First-principles data

Formula	System	Functional	Remark	Relative contribution of the named vibration to the band [%]
(101) surface of α-cristobalite SiO2 with 4.9 Q³ silanols/nm²	band of the skeletal bend at Hf bonded to three N and two O (mixed with the skeletal bend at N bonded to two C and Hf; torsion of CH3 bonded to N; one mode per cell) at the reacting site after the step O-H* + Hf(NEtMe)4 → O-Hf(NEtMe)3* + HNEtMe, 1.6 nm² surface cell	r2SCAN+rVV10	the product may have lower forms; less sure, as it couples to atoms that were held	22